Q: What does HSE06@PBE give for a two-dimensional crystal of ordered Sn0.5Ge0.5Se0.5Te0.5?
A: The computed E_g (direct) is 1.107 eV.

Q: What does HSE06@PBE give for Be2ZnBr6 in C222?
A: The computed E_g (direct) is 4.867 eV.